Relaxed structures from a DFT study of Au on Ge's site at the Lomer edge dislocation in Ge (Fd-3m)

They can include metastable forms and reference structures, such as a clean host or a free molecule. Learned potentials proposed many of the starting structures, and made any amorphous part.

The defect in the dipole's cell (AuGe559, net moment 1 μB), relaxed in r2SCAN:
560
Lattice="19.962 -20.1924 -2.0262 19.9653 20.1924 1.9898 0 0 16.0607" pbc="T T T"
Ge 20.048 -18.035 -0.017
Ge 18.169 -16.551 -0.018
Ge 22.153 -16.59 -0.021
Ge 20.492 -12.267 -0.019
Ge 24.502 -12.266 -0.023
Ge 16.591 -12.207 -0.015
Ge 12.657 -12.091 -0.013
Ge 14.661 -10.767 -0.015
Ge 18.564 -10.786 -0.017
Ge 22.501 -10.814 -0.022
Ge 26.57 -10.841 -0.025
Ge 8.646 -6.777 -0.008
Ge 12.639 -6.778 -0.012
Ge 16.521 -6.606 -0.015
Ge 20.403 -6.471 -0.021
Ge 24.44 -6.433 -0.024
Ge 28.574 -6.299 -0.027
Ge 32.672 -6.317 -0.029
Ge 10.643 -5.479 -0.01
Ge 6.782 -5.269 -0.007
Ge 14.505 -5.269 -0.013
Ge 18.356 -5.05 -0.019
Ge 22.348 -5.009 -0.021
Ge 34.825 -4.958 -0.031
Ge 26.417 -4.94 -0.025
Ge 30.638 -4.782 -0.027
Ge 9.397 -1.315 -0.01
Ge 11.889 -1.315 -0.01
Ge 5.637 -0.824 -0.003
Ge 15.644 -0.822 -0.015
Ge 1.609 -0.747 -0.001
Ge 19.673 -0.735 -0.018
Ge 27.89 -0.653 -0.027
Ge 37.501 -0.694 -0.035
Ge 23.705 -0.586 -0.016
Ge 33.399 -0.559 -0.031
Ge 25.039 2.16 1.928
Ge 26.783 3.817 1.943
Ge 19.685 -19.444 1.99
Ge 22.335 -15.155 1.987
Ge 18.356 -15.132 1.99
Ge 20.394 -13.696 1.988
Ge 24.424 -13.734 1.984
Ge 16.52 -13.578 1.993
Ge 10.64 -9.437 1.996
Ge 14.663 -9.426 1.993
Ge 18.566 -9.389 1.99
Ge 22.505 -9.358 1.984
Ge 26.574 -9.335 1.982
Ge 30.612 -9.333 1.98
Ge 8.629 -8.109 2
Ge 12.654 -8.11 1.995
Ge 16.588 -7.978 1.992
Ge 20.495 -7.905 1.985
Ge 24.506 -7.907 1.981
Ge 28.59 -7.821 1.98
Ge 10.644 -4.177 1.998
Ge 6.869 -3.908 2.001
Ge 14.417 -3.909 1.996
Ge 18.171 -3.632 1.987
Ge 22.174 -3.547 1.965
Ge 26.319 -3.471 1.98
Ge 34.962 -3.496 1.977
Ge 30.654 -3.272 2.002
Ge 8.871 -2.603 1.998
Ge 12.416 -2.603 1.998
Ge 5.193 -2.221 2.004
Ge 16.092 -2.218 1.993
Ge 20.047 -2.138 1.989
Ge 24.123 -2.056 1.975
Ge 37.156 -2.112 1.973
Ge 28.341 -2 1.975
Ge 32.994 -1.978 1.978
Ge 8.273 1.971 2.002
Ge 13.006 1.971 1.995
Ge 4.106 2.112 2.006
Ge 17.169 2.118 1.993
Ge 21.181 2.188 1.996
Ge 36.06 2.22 1.974
Ge 28.827 2.565 1.953
Ge 32.381 2.606 1.98
Ge 10.638 3.241 1.998
Ge 6.302 3.497 2.001
Ge 14.973 3.498 1.995
Ge 19.076 3.614 1.995
Ge 23.061 3.672 2.006
Ge 34.384 3.907 1.98
Ge 30.586 4.158 1.973
Ge 8.62 7.831 2
Ge 12.669 7.828 1.997
Ge 16.748 7.922 1.994
Ge 20.753 7.926 1.988
Ge 24.662 7.974 1.98
Ge 28.588 8.09 1.979
Ge 10.645 9.338 1.998
Ge 14.682 9.344 1.996
Ge 18.747 9.376 1.992
Ge 22.69 9.395 1.986
Ge 26.587 9.419 1.983
Ge 30.603 9.416 1.979
Ge 24.736 13.58 1.984
Ge 16.833 13.74 1.994
Ge 20.863 13.698 1.99
Ge 22.9 15.132 1.988
Ge 18.923 15.158 1.991
Ge 20.048 -18.035 3.998
Ge 22.152 -16.589 3.995
Ge 18.17 -16.549 3.998
Ge 20.492 -12.266 3.995
Ge 24.502 -12.266 3.991
Ge 16.591 -12.207 4
Ge 12.656 -12.094 4
Ge 14.66 -10.768 3.999
Ge 18.564 -10.786 3.997
Ge 22.501 -10.813 3.991
Ge 26.57 -10.841 3.989
Ge 8.646 -6.778 4.007
Ge 12.637 -6.781 4.005
Ge 16.521 -6.607 3.999
Ge 20.406 -6.465 3.983
Ge 24.436 -6.437 3.987
Ge 28.569 -6.303 3.989
Ge 32.676 -6.324 3.995
Ge 10.643 -5.479 4.005
Ge 6.782 -5.27 4.008
Ge 14.505 -5.271 4.004
Ge 18.356 -5.049 3.996
Ge 22.354 -5.001 3.982
Ge 34.824 -4.957 3.985
Ge 26.41 -4.945 3.986
Ge 30.639 -4.797 3.997
Ge 9.396 -1.314 4.006
Ge 11.888 -1.314 4.005
Ge 5.636 -0.823 4.012
Ge 15.646 -0.821 4
Ge 1.607 -0.747 4.014
Ge 19.684 -0.735 3.998
Ge 23.738 -0.679 4.003
Ge 37.496 -0.692 3.98
Ge 27.843 -0.568 3.963
Ge 33.391 -0.554 3.983
Ge 7.864 0.554 4.009
Ge 13.418 0.555 4.002
Ge 3.761 0.694 4.013
Ge 17.521 0.698 3.998
Ge 21.57 0.758 3.989
Ge 25.612 0.842 3.972
Ge 35.618 0.822 3.982
Ge 29.362 1.309 3.981
Ge 31.855 1.312 3.984
Ge 10.641 4.777 4.006
Ge 6.434 4.96 4.009
Ge 14.847 4.96 4.004
Ge 18.905 5.044 4.002
Ge 22.869 5.081 4.008
Ge 26.725 5.218 3.961
Ge 34.474 5.27 3.986
Ge 30.604 5.465 3.979
Ge 8.591 6.311 4.007
Ge 12.691 6.31 4.005
Ge 16.817 6.458 4.004
Ge 20.838 6.511 4.004
Ge 24.733 6.596 3.985
Ge 28.591 6.741 3.973
Ge 32.601 6.767 3.981
Ge 14.687 10.846 4.004
Ge 18.752 10.826 4
Ge 22.693 10.791 3.993
Ge 26.59 10.761 3.989
Ge 24.666 12.208 3.992
Ge 16.753 12.275 4.002
Ge 20.765 12.271 3.997
Ge 12.679 12.361 4.006
Ge 23.086 16.55 3.996
Ge 19.108 16.592 3.999
Ge 21.21 18.037 3.996
Ge 19.685 -19.444 6.005
Ge 22.335 -15.154 6.003
Ge 18.357 -15.13 6.006
Ge 20.395 -13.694 6.003
Ge 24.424 -13.734 5.999
Ge 16.521 -13.577 6.009
Ge 10.633 -9.448 6.013
Ge 14.661 -9.428 6.008
Ge 18.567 -9.385 6.001
Ge 22.503 -9.359 5.998
Ge 26.573 -9.336 5.997
Ge 30.611 -9.333 5.996
Ge 8.63 -8.11 6.015
Ge 12.65 -8.117 6.011
Ge 16.587 -7.978 6.007
Ge 20.498 -7.9 5.996
Ge 24.504 -7.908 5.997
Ge 28.586 -7.822 5.996
Ge 10.643 -4.177 6.013
Ge 6.869 -3.908 6.015
Ge 14.417 -3.908 6.011
Ge 18.171 -3.634 6.004
Ge 22.159 -3.588 6
Ge 26.279 -3.489 5.997
Ge 34.953 -3.494 5.992
Ge 30.617 -3.245 5.992
Ge 8.87 -2.602 6.013
Ge 12.415 -2.603 6.013
Ge 5.192 -2.221 6.019
Ge 16.093 -2.219 6.007
Ge 20.049 -2.147 6.004
Ge 24.078 -2.107 6.005
Ge 37.15 -2.11 5.988
Ge 28.248 -1.964 5.989
Ge 32.981 -1.97 5.991
Ge 8.273 1.971 6.017
Ge 13.01 1.971 6.01
Ge 4.105 2.113 6.021
Ge 17.18 2.114 6.006
Ge 21.202 2.159 6.001
Ge 25.145 2.219 6
Ge 36.062 2.221 5.99
Ge 28.834 2.595 5.99
Ge 32.381 2.6 5.993
Ge 10.64 3.24 6.013
Ge 6.302 3.497 6.016
Ge 14.98 3.496 6.01
Ge 19.095 3.603 6.005
Ge 23.077 3.648 6.002
Ge 26.827 3.896 5.995
Ge 34.384 3.907 5.992
Ge 30.605 4.172 5.992
Ge 8.619 7.831 6.015
Ge 12.669 7.828 6.013
Ge 16.749 7.923 6.011
Ge 20.752 7.931 6.008
Ge 24.667 7.972 5.995
Ge 28.584 8.081 5.986
Ge 10.645 9.338 6.014
Ge 14.682 9.344 6.013
Ge 18.745 9.379 6.011
Ge 22.692 9.394 5.999
Ge 26.591 9.419 5.996
Ge 30.6 9.411 5.989
Ge 24.737 13.579 6
Ge 16.832 13.741 6.01
Ge 20.863 13.698 6.006
Ge 22.901 15.132 6.003
Ge 18.923 15.158 6.007
Ge 20.049 -18.035 8.013
Ge 22.153 -16.589 8.01
Ge 18.17 -16.549 8.013
Ge 20.492 -12.265 8.011
Ge 24.501 -12.265 8.007
Ge 16.595 -12.201 8.015
Ge 12.657 -12.094 8.021
Ge 14.661 -10.766 8.018
Ge 18.569 -10.778 8.013
Ge 22.5 -10.811 8.008
Ge 26.569 -10.841 8.005
Ge 8.646 -6.779 8.023
Ge 12.637 -6.781 8.017
Ge 16.519 -6.607 8.015
Ge 20.397 -6.481 8.01
Ge 24.432 -6.443 8.007
Ge 28.564 -6.304 8.004
Ge 32.664 -6.31 8.001
Ge 10.642 -5.479 8.02
Ge 6.781 -5.27 8.023
Ge 14.503 -5.272 8.017
Ge 18.355 -5.052 8.012
Ge 22.34 -5.026 8.009
Ge 26.406 -4.95 8.006
Ge 34.819 -4.955 7.999
Ge 30.616 -4.774 8.003
Ge 9.397 -1.314 8.021
Ge 11.889 -1.314 8.02
Ge 5.636 -0.824 8.027
Ge 15.649 -0.821 8.014
Ge 1.606 -0.747 8.029
Ge 19.687 -0.741 8.012
Ge 23.733 -0.686 8.008
Ge 37.495 -0.692 7.996
Ge 27.838 -0.558 8.005
Ge 33.389 -0.554 7.999
Ge 7.864 0.554 8.024
Ge 13.42 0.555 8.017
Ge 3.761 0.694 8.028
Ge 17.526 0.696 8.013
Ge 21.571 0.754 8.01
Ge 25.611 0.824 8.007
Ge 35.618 0.824 7.997
Ge 29.364 1.314 8.002
Ge 31.857 1.315 8.002
Ge 10.642 4.777 8.021
Ge 6.435 4.96 8.024
Ge 14.851 4.958 8.017
Ge 18.914 5.035 8.012
Ge 22.888 5.064 8.008
Ge 26.744 5.262 8.004
Ge 34.475 5.269 8.001
Ge 30.611 5.471 8.002
Ge 8.591 6.311 8.022
Ge 12.693 6.308 8.019
Ge 16.824 6.453 8.016
Ge 20.851 6.499 8.011
Ge 24.734 6.605 8.007
Ge 28.611 6.765 8.006
Ge 32.607 6.771 8
Ge 14.688 10.844 8.022
Ge 18.749 10.83 8.015
Ge 22.696 10.787 8.009
Ge 26.592 10.758 8.006
Ge 24.667 12.206 8.007
Ge 16.751 12.278 8.017
Ge 20.767 12.269 8.012
Ge 12.68 12.358 8.025
Ge 19.103 16.593 8.014
Ge 23.085 16.55 8.011
Ge 21.207 18.037 8.011
Ge 19.685 -19.444 10.02
Ge 22.335 -15.154 10.018
Ge 18.356 -15.131 10.021
Ge 20.394 -13.695 10.019
Ge 24.424 -13.734 10.014
Ge 16.523 -13.575 10.021
Ge 10.64 -9.436 10.031
Ge 14.664 -9.425 10.025
Ge 18.568 -9.385 10.026
Ge 22.504 -9.358 10.018
Ge 26.573 -9.336 10.014
Ge 30.611 -9.334 10.009
Ge 8.629 -8.109 10.031
Ge 12.654 -8.109 10.027
Ge 16.589 -7.976 10.024
Ge 20.499 -7.9 10.025
Ge 24.505 -7.908 10.017
Ge 28.587 -7.822 10.012
Ge 10.643 -4.177 10.028
Ge 6.87 -3.908 10.03
Ge 14.418 -3.908 10.024
Ge 18.172 -3.634 10.02
Ge 22.16 -3.587 10.016
Ge 26.279 -3.488 10.014
Ge 34.953 -3.494 10.007
Ge 30.618 -3.245 10.013
Ge 8.871 -2.602 10.028
Ge 12.416 -2.604 10.027
Ge 5.192 -2.222 10.034
Ge 16.094 -2.22 10.022
Ge 20.05 -2.147 10.021
Ge 24.078 -2.105 10.014
Ge 37.15 -2.111 10.003
Ge 28.248 -1.963 10.022
Ge 32.981 -1.97 10.008
Ge 8.273 1.97 10.032
Ge 13.011 1.971 10.024
Ge 4.105 2.112 10.036
Ge 17.181 2.115 10.02
Ge 21.203 2.161 10.017
Ge 25.148 2.221 10.011
Ge 36.062 2.221 10.005
Ge 28.835 2.595 10.014
Ge 32.382 2.6 10.013
Ge 10.64 3.24 10.028
Ge 6.302 3.497 10.031
Ge 14.981 3.496 10.025
Ge 19.095 3.604 10.022
Ge 23.079 3.649 10.017
Ge 26.83 3.898 10.016
Ge 34.384 3.907 10.008
Ge 30.606 4.171 10.012
Ge 8.619 7.831 10.03
Ge 12.669 7.828 10.027
Ge 16.751 7.92 10.022
Ge 20.752 7.931 10.013
Ge 24.667 7.973 10.018
Ge 28.585 8.082 10.023
Ge 10.644 9.337 10.028
Ge 14.685 9.339 10.024
Ge 18.746 9.378 10.019
Ge 22.693 9.393 10.018
Ge 26.591 9.419 10.016
Ge 30.602 9.412 10.018
Ge 24.736 13.579 10.014
Ge 16.829 13.742 10.025
Ge 20.862 13.698 10.02
Ge 22.9 15.132 10.017
Ge 18.921 15.158 10.021
Ge 20.049 -18.035 12.028
Ge 18.17 -16.55 12.028
Ge 22.153 -16.59 12.024
Ge 20.492 -12.266 12.027
Ge 24.502 -12.266 12.023
Ge 16.591 -12.206 12.031
Ge 12.657 -12.092 12.035
Ge 14.661 -10.766 12.032
Ge 18.564 -10.786 12.03
Ge 22.501 -10.813 12.025
Ge 26.57 -10.841 12.022
Ge 8.646 -6.778 12.038
Ge 12.641 -6.777 12.034
Ge 16.522 -6.605 12.032
Ge 20.409 -6.464 12.037
Ge 24.437 -6.437 12.026
Ge 28.57 -6.303 12.019
Ge 32.677 -6.325 12.007
Ge 10.643 -5.479 12.036
Ge 6.782 -5.269 12.038
Ge 14.506 -5.268 12.033
Ge 18.358 -5.048 12.029
Ge 22.356 -4.999 12.037
Ge 34.824 -4.958 12.013
Ge 26.41 -4.944 12.026
Ge 30.639 -4.797 12.008
Ge 9.397 -1.314 12.036
Ge 11.889 -1.314 12.035
Ge 5.636 -0.824 12.042
Ge 15.648 -0.821 12.028
Ge 1.607 -0.747 12.044
Ge 19.686 -0.734 12.026
Ge 23.742 -0.673 12.014
Ge 37.496 -0.693 12.011
Ge 27.843 -0.566 12.047
Ge 33.392 -0.553 12.015
Ge 7.864 0.553 12.039
Ge 13.419 0.555 12.032
Ge 3.761 0.693 12.043
Ge 17.522 0.698 12.029
Ge 21.572 0.761 12.031
Ge 35.619 0.823 12.012
Ge 25.615 0.85 12.044
Ge 29.365 1.309 12.023
Ge 31.857 1.313 12.021
Ge 10.641 4.777 12.035
Ge 6.434 4.96 12.039
Ge 14.847 4.96 12.031
Ge 18.906 5.044 12.024
Ge 22.871 5.081 12.008
Ge 26.729 5.222 12.047
Ge 34.477 5.271 12.014
Ge 30.606 5.465 12.025
Ge 8.59 6.311 12.037
Ge 12.691 6.309 12.034
Ge 16.818 6.457 12.029
Ge 20.84 6.51 12.019
Ge 24.736 6.597 12.028
Ge 28.596 6.744 12.036
Ge 32.603 6.768 12.019
Ge 14.689 10.842 12.029
Ge 18.752 10.825 12.029
Ge 22.694 10.79 12.024
Ge 26.591 10.76 12.024
Ge 24.666 12.208 12.022
Ge 16.753 12.274 12.03
Ge 20.765 12.271 12.026
Ge 12.681 12.357 12.029
Ge 23.085 16.549 12.026
Ge 19.104 16.592 12.029
Ge 21.208 18.037 12.026
Ge 19.688 -19.444 14.036
Ge 22.335 -15.155 14.033
Ge 18.356 -15.132 14.036
Ge 20.395 -13.696 14.034
Ge 24.424 -13.734 14.03
Ge 16.52 -13.579 14.038
Ge 10.64 -9.436 14.044
Ge 14.663 -9.425 14.039
Ge 18.566 -9.388 14.037
Ge 22.505 -9.359 14.032
Ge 26.574 -9.335 14.029
Ge 30.612 -9.333 14.025
Ge 8.629 -8.109 14.046
Ge 12.654 -8.11 14.041
Ge 16.588 -7.978 14.038
Ge 20.496 -7.905 14.036
Ge 24.506 -7.907 14.032
Ge 28.59 -7.821 14.028
Ge 10.644 -4.177 14.043
Ge 6.87 -3.907 14.046
Ge 14.419 -3.906 14.041
Ge 18.173 -3.631 14.036
Ge 26.32 -3.469 14.031
Ge 34.963 -3.497 14.022
Ge 30.656 -3.273 14.003
Ge 8.872 -2.602 14.043
Ge 12.416 -2.603 14.042
Ge 5.193 -2.221 14.049
Ge 16.094 -2.216 14.038
Ge 20.049 -2.137 14.037
Ge 37.156 -2.112 14.018
Ge 24.126 -2.049 14.045
Ge 28.343 -2 14.034
Ge 32.995 -1.977 14.02
Ge 8.272 1.97 14.047
Ge 13.006 1.971 14.039
Ge 17.169 2.118 14.035
Ge 21.185 2.191 14.023
Ge 36.062 2.22 14.021
Ge 28.831 2.567 14.049
Ge 32.385 2.606 14.026
Ge 10.638 3.241 14.043
Ge 6.301 3.497 14.046
Ge 14.973 3.498 14.039
Ge 19.077 3.614 14.032
Ge 23.07 3.672 14.01
Ge 34.387 3.909 14.019
Ge 30.591 4.16 14.032
Ge 8.619 7.831 14.045
Ge 12.669 7.828 14.041
Ge 16.748 7.922 14.038
Ge 20.754 7.926 14.033
Ge 24.662 7.973 14.033
Ge 28.588 8.09 14.032
Ge 10.645 9.337 14.043
Ge 14.682 9.344 14.04
Ge 18.747 9.375 14.037
Ge 22.691 9.395 14.031
Ge 26.588 9.419 14.031
Ge 30.604 9.417 14.028
Ge 24.737 13.58 14.03
Ge 16.833 13.739 14.038
Ge 20.863 13.698 14.035
Ge 22.9 15.132 14.033
Ge 18.923 15.157 14.036
Ge 22.178 -3.544 14.054
Ge 4.106 2.112 14.051
Ge 25.052 2.166 14.09
Ge 26.792 3.825 14.064
Ge 13.416 0.556 16.047
Ge 17.515 0.704 16.044
Au 25.809 0.728 16.038
Ge 21.536 0.797 16.041
Ge 35.623 0.818 16.027
Ge 29.391 1.246 16.031
Ge 31.879 1.314 16.033
Ge 14.847 4.96 16.047
Ge 18.905 5.043 16.043
Ge 22.874 5.063 16.037
Ge 26.732 5.239 16.036
Ge 34.475 5.267 16.031
Ge 30.607 5.469 16.033
Ge 12.691 6.31 16.05
Ge 16.817 6.458 16.047
Ge 20.846 6.502 16.042
Ge 24.727 6.596 16.037
Ge 28.6 6.752 16.036
Ge 32.605 6.768 16.031
Ge 14.687 10.845 16.048
Ge 18.752 10.825 16.045
Ge 22.693 10.79 16.039
Ge 26.59 10.761 16.037
Ge 24.665 12.208 16.038
Ge 16.753 12.274 16.046
Ge 20.765 12.271 16.042
Ge 12.679 12.361 16.049
Ge 23.087 16.55 16.041
Ge 19.108 16.591 16.044
Ge 21.21 18.036 16.041
Ge 7.864 0.553 16.055
Ge 3.762 0.694 16.059
Ge 10.641 4.777 16.051
Ge 6.434 4.96 16.055
Ge 8.591 6.311 16.053
